We ran DFT-r2SCAN on NbMnFeGe in F-43m and found that its average QTAIM atomic volume of Nb is 14.2 Å^3, its average QTAIM atomic volume of Mn is 12.0 Å^3, its average QTAIM atomic volume of Fe is 12.3 Å^3 and its average QTAIM atomic volume of Ge is 16.1 Å^3.

When ScIrGa2 in P21/m is calculated with DFT-r2SCAN, the nearest-neighbour bond length d(Ir–Ga) is 2.54 Å and the nearest-neighbour bond length d(Sc–Ir) is 2.76 Å.

When orthorhombic Y5Mn2C7 in Cmmm, #65 is calculated with DFT-r2SCAN, the largest sphere-integrated spin magnetisation is 2.60 μB.

When monoclinic C12H6MnN2O4 in C2/c, #15 is calculated with r2SCAN+rVV10 shifted to the HSE06 gap, the energy at which direct absorption first reaches 1 per micrometre is 2.79 eV, the calculated excess of the optical onset over the energy gap is 0.09 eV, the energy at which direct absorption first reaches 10 per micrometre is 2.83 eV, the 589 nm absorption coefficient due to k-conserving transitions is 0.00 per μm and the limiting efficiency of a 0.5-micrometre-thick solar cell based on the direct absorption spectrum is 6.2 %.

When Sr3Al2(SeO3)6 in R-3c is calculated with DFT-r2SCAN, the density-of-states mass of conduction electrons is 1.6 m₀, the effective density of states for electrons at T = 300 K is 5.2e+19 cm^-3, the spacing of the two lowest CBs is 0.01 eV, the hole effective mass is 12 m₀, the mh* (DOS) is 14 m₀ and the effective density of states in the valence band at 300 K is 1.3e+21 cm^-3.

We ran r2SCAN+U on InU3O10 in P-1 and found that its magnetization M is 0.0 Bohr magnetons per atom.

When orthorhombic SrAg4Si2 in Cmmm, #65 is calculated with DFT-r2SCAN, the mean atomic volume is 19 A^3/atom.

We ran r2SCAN + spin-orbit coupling on tetragonal CaAl2Cl8 in I4_1/acd, #142 and found that its valence-band spin-splitting energy is 0.00 meV, its valence-band spin-splitting strength αv is 0.00 eV Å, its conduction band spin-splitting energy is 0.00 meV and its CB spin-splitting coefficient α is 0.00 eV Å.

When tetragonal PdPt9Sb2 in P4/mmm, #123 is calculated with DFT-r2SCAN, the principal EFG component Vzz at the Pd site is -4.69 ×10²¹ V/m², the Pd quadrupolar asymmetry parameter ηQ is 0.00, the modulus of the palladium nuclear quadrupole coupling e²Qq/h is 74.9 MHz, the maximum palladium nuclear quadrupole resonance (NQR) frequency is 22.5 MHz, the principal EFG component Vzz at the Sb site is -1.49 ×10²¹ V/m² and the Sb quadrupolar asymmetry parameter ηQ is 0.00.

We ran r2SCAN + spin-orbit coupling on C14H16FN5O3 in P-1 and found that its valence-band spin-splitting energy is 0.00 meV, its valence-band spin-splitting strength αv is 0.00 eV Å, its conduction band spin-splitting energy is 0.00 meV and its CB spin-splitting coefficient α is 0.00 eV Å.

We ran DFT-r2SCAN on hexagonal GdIr3B2 in P6/mmm, #191 and found that its average QTAIM atomic volume of Gd is 15.5 Å^3, its average QTAIM atomic volume of Ir is 17.2 Å^3 and its average QTAIM atomic volume of B is 6.7 Å^3.

When Rb2TlCeCl6 in P21/c is calculated with r2SCAN+U, the magnitude of the Ce spin magnetic moment with spin-orbit coupling is 0.98 μB and the net spin moment with SOC is 0.99 μB per formula unit.